First-principles data

Task: estimate the r2SCAN+rVV10 result for amorphous Zn<sub>16.5</sub>Ga<sub>16</sub>In<sub>10.8</sub>O<sub>56.7</sub> (remark: a learned potential made the glass).
Answer: Cahill-Pohl minimum thermal conductivity at 300 K 0.91 W/m·K, Cahill–Pohl κ<sub>min</sub> in the high-temperature limit 1.0 W/m·K, longitudinal sound velocity 4.96 km/s and shear-wave velocity V<sub>S</sub> 2.48 km/s

Q: What does r2SCAN+rVV10 give for amorphous GeAsTeS (atomic ratio Ge:As:Te:S = 24:30:26:20) (remark: a learned potential made the glass; its conductivities tend to be high)?
A: The Cahill-Pohl minimum thermal conductivity at 300 K is 0.31 W/m·K, the Cahill–Pohl κ<sub>min</sub> in the high-temperature limit is 0.31 W/m·K, the longitudinal sound velocity is 2.53 km/s and the shear-wave velocity V<sub>S</sub> is 1.38 km/s.

Task: estimate the r2SCAN+rVV10 result for amorphous GaGeSbSe (atomic ratio Ga:Ge:Sb:Se = 13:25:32:30) (remark: a learned potential made the glass; its conductivities tend to be high).
Answer: Cahill-Pohl minimum thermal conductivity at 300 K 0.38 W/m·K, Cahill–Pohl κ<sub>min</sub> in the high-temperature limit 0.39 W/m·K, longitudinal sound velocity 3.03 km/s and shear-wave velocity V<sub>S</sub> 1.69 km/s

Q: What does r2SCAN+rVV10 give for amorphous Si–Al–O (21.7 at.% Si, 13.9 at.% Al and 64.3 at.% O) (remark: a learned potential made the glass)?
A: The Cahill-Pohl minimum thermal conductivity at 300 K is 1.1 W/m·K, the Cahill–Pohl κ<sub>min</sub> in the high-temperature limit is 1.3 W/m·K, the longitudinal sound velocity is 6.26 km/s and the shear-wave velocity V<sub>S</sub> is 3.61 km/s.

Q: What does r2SCAN+rVV10 give for amorphous GeAsTe (atomic ratio Ge:As:Te = 11:16:73) (remark: a learned potential made the glass; its conductivities tend to be high)?
A: The Cahill-Pohl minimum thermal conductivity at 300 K is 0.24 W/m·K, the Cahill–Pohl κ<sub>min</sub> in the high-temperature limit is 0.24 W/m·K, the longitudinal sound velocity is 2.21 km/s and the shear-wave velocity V<sub>S</sub> is 1.19 km/s.

Task: estimate the r2SCAN+rVV10 result for amorphous Hf59La22Ti19 oxide (remark: a learned potential made the glass).
Answer: Cahill-Pohl minimum thermal conductivity at 300 K 0.87 W/m·K, Cahill–Pohl κ<sub>min</sub> in the high-temperature limit 0.96 W/m·K, longitudinal sound velocity 4.77 km/s and shear-wave velocity V<sub>S</sub> 2.42 km/s

Q: What does r2SCAN+rVV10 give for amorphous Nb–Si–Ti–O (23 at.% Nb, 4.4 at.% Si, 2.1 at.% Ti and 70.5 at.% O) (remark: a learned potential made the glass; the cells have voids)?
A: The Cahill-Pohl minimum thermal conductivity at 300 K is 0.78 W/m·K, the Cahill–Pohl κ<sub>min</sub> in the high-temperature limit is 0.84 W/m·K, the longitudinal sound velocity is 4.37 km/s and the shear-wave velocity V<sub>S</sub> is 2.53 km/s.

Task: estimate the r2SCAN+rVV10 result for amorphous Si oxynitride with 59% N (remark: a learned potential made the glass).
Answer: Cahill-Pohl minimum thermal conductivity at 300 K 1.4 W/m·K, Cahill–Pohl κ<sub>min</sub> in the high-temperature limit 2.0 W/m·K, longitudinal sound velocity 8.57 km/s and shear-wave velocity V<sub>S</sub> 5.00 km/s

Task: estimate the r2SCAN+rVV10 result for amorphous B–Ge–Si–O (12.8 at.% B, 12.1 at.% Ge, 10.6 at.% Si and 64.5 at.% O) (remark: a learned potential made the glass).
Answer: Cahill-Pohl minimum thermal conductivity at 300 K 0.80 W/m·K, Cahill–Pohl κ<sub>min</sub> in the high-temperature limit 0.86 W/m·K, longitudinal sound velocity 4.31 km/s and shear-wave velocity V<sub>S</sub> 2.51 km/s

Q: What does r2SCAN+rVV10 give for amorphous Ti68La32 oxide (remark: a learned potential made the glass)?
A: The Cahill-Pohl minimum thermal conductivity at 300 K is 1.0 W/m·K, the Cahill–Pohl κ<sub>min</sub> in the high-temperature limit is 1.2 W/m·K, the longitudinal sound velocity is 5.74 km/s and the shear-wave velocity V<sub>S</sub> is 2.86 km/s.

Q: What does r2SCAN+rVV10 give for an amorphous solid of 21.0% Se, 79.0% Te by atoms (remark: a learned potential made the glass; its conductivities tend to be high)?
A: The Cahill-Pohl minimum thermal conductivity at 300 K is 0.22 W/m·K, the Cahill–Pohl κ<sub>min</sub> in the high-temperature limit is 0.23 W/m·K, the longitudinal sound velocity is 2.11 km/s and the shear-wave velocity V<sub>S</sub> is 1.11 km/s.

Task: estimate the r2SCAN+rVV10 result for amorphous Si<sub>29.3</sub>Zr<sub>4</sub>O<sub>66.7</sub> (remark: a learned potential made the glass).
Answer: Cahill-Pohl minimum thermal conductivity at 300 K 0.93 W/m·K, Cahill–Pohl κ<sub>min</sub> in the high-temperature limit 1.0 W/m·K, longitudinal sound velocity 5.24 km/s and shear-wave velocity V<sub>S</sub> 3.13 km/s

Q: What does r2SCAN+rVV10 give for amorphous As8Te60S32 (remark: a learned potential made the glass; its conductivities tend to be high)?
A: The Cahill-Pohl minimum thermal conductivity at 300 K is 0.25 W/m·K, the Cahill–Pohl κ<sub>min</sub> in the high-temperature limit is 0.26 W/m·K, the longitudinal sound velocity is 2.27 km/s and the shear-wave velocity V<sub>S</sub> is 1.21 km/s.

Q: What does r2SCAN+rVV10 give for amorphous Nb–La–O (21.4 at.% Nb, 10.1 at.% La and 68.6 at.% O) (remark: a learned potential made the glass)?
A: The Cahill-Pohl minimum thermal conductivity at 300 K is 0.78 W/m·K, the Cahill–Pohl κ<sub>min</sub> in the high-temperature limit is 0.84 W/m·K, the longitudinal sound velocity is 4.51 km/s and the shear-wave velocity V<sub>S</sub> is 2.31 km/s.

Q: What does r2SCAN+rVV10 give for amorphous Si81La14Al5 oxynitride with 19% N (remark: a learned potential made the glass)?
A: The Cahill-Pohl minimum thermal conductivity at 300 K is 1.1 W/m·K, the Cahill–Pohl κ<sub>min</sub> in the high-temperature limit is 1.3 W/m·K, the longitudinal sound velocity is 6.20 km/s and the shear-wave velocity V<sub>S</sub> is 3.51 km/s.

Task: estimate the r2SCAN+rVV10 result for amorphous In–O–Sn–Zn (31.4 at.% In, 59.5 at.% O, 3.2 at.% Sn and 5.9 at.% Zn) (remark: a learned potential made the glass).
Answer: Cahill-Pohl minimum thermal conductivity at 300 K 0.90 W/m·K, Cahill–Pohl κ<sub>min</sub> in the high-temperature limit 1.0 W/m·K, longitudinal sound velocity 4.96 km/s and shear-wave velocity V<sub>S</sub> 2.46 km/s

Task: estimate the r2SCAN+rVV10 result for amorphous Zr–Mg–O (23.1 at.% Zr, 15.4 at.% Mg and 61.5 at.% O) (remark: a learned potential made the glass).
Answer: Cahill-Pohl minimum thermal conductivity at 300 K 1.2 W/m·K, Cahill–Pohl κ<sub>min</sub> in the high-temperature limit 1.4 W/m·K, longitudinal sound velocity 6.36 km/s and shear-wave velocity V<sub>S</sub> 3.32 km/s

Q: What does r2SCAN+rVV10 give for amorphous As37Ge31S32 (remark: a learned potential made the glass; its conductivities tend to be high)?
A: The Cahill-Pohl minimum thermal conductivity at 300 K is 0.43 W/m·K, the Cahill–Pohl κ<sub>min</sub> in the high-temperature limit is 0.44 W/m·K, the longitudinal sound velocity is 3.19 km/s and the shear-wave velocity V<sub>S</sub> is 1.81 km/s.

Task: estimate the r2SCAN+rVV10 result for amorphous B–Ca–O (24.2 at.% B, 19.8 at.% Ca and 56 at.% O) (remark: a learned potential made the glass).
Answer: Cahill-Pohl minimum thermal conductivity at 300 K 1.1 W/m·K, Cahill–Pohl κ<sub>min</sub> in the high-temperature limit 1.3 W/m·K, longitudinal sound velocity 6.04 km/s and shear-wave velocity V<sub>S</sub> 3.10 km/s

Q: What does r2SCAN+rVV10 give for amorphous Bi–Zr–O (18.2 at.% Bi, 18.2 at.% Zr and 63.6 at.% O) (remark: a learned potential made the glass; the cells have voids)?
A: The Cahill-Pohl minimum thermal conductivity at 300 K is 0.68 W/m·K, the Cahill–Pohl κ<sub>min</sub> in the high-temperature limit is 0.73 W/m·K, the longitudinal sound velocity is 3.84 km/s and the shear-wave velocity V<sub>S</sub> is 2.09 km/s.

Q: What does r2SCAN+rVV10 give for amorphous SiS (atomic ratio Si:S = 24:76) (remark: a learned potential made the glass; its conductivities tend to be high)?
A: The Cahill-Pohl minimum thermal conductivity at 300 K is 0.34 W/m·K, the Cahill–Pohl κ<sub>min</sub> in the high-temperature limit is 0.35 W/m·K, the longitudinal sound velocity is 2.71 km/s and the shear-wave velocity V<sub>S</sub> is 1.49 km/s.

Q: What does r2SCAN+rVV10 give for amorphous Si–Ta–O (15.4 at.% Si, 15.4 at.% Ta and 69.2 at.% O) (remark: a learned potential made the glass)?
A: The Cahill-Pohl minimum thermal conductivity at 300 K is 0.80 W/m·K, the Cahill–Pohl κ<sub>min</sub> in the high-temperature limit is 0.87 W/m·K, the longitudinal sound velocity is 4.28 km/s and the shear-wave velocity V<sub>S</sub> is 2.49 km/s.

Task: estimate the r2SCAN+rVV10 result for amorphous Si–Ba–O (23.1 at.% Si, 15.4 at.% Ba and 61.5 at.% O) (remark: a learned potential made the glass).
Answer: Cahill-Pohl minimum thermal conductivity at 300 K 0.74 W/m·K, Cahill–Pohl κ<sub>min</sub> in the high-temperature limit 0.80 W/m·K, longitudinal sound velocity 4.40 km/s and shear-wave velocity V<sub>S</sub> 2.33 km/s

Q: What does r2SCAN+rVV10 give for amorphous GeSiSbSe (atomic ratio Ge:Si:Sb:Se = 12:28:14:46) (remark: a learned potential made the glass; its conductivities tend to be high)?
A: The Cahill-Pohl minimum thermal conductivity at 300 K is 0.36 W/m·K, the Cahill–Pohl κ<sub>min</sub> in the high-temperature limit is 0.37 W/m·K, the longitudinal sound velocity is 2.86 km/s and the shear-wave velocity V<sub>S</sub> is 1.64 km/s.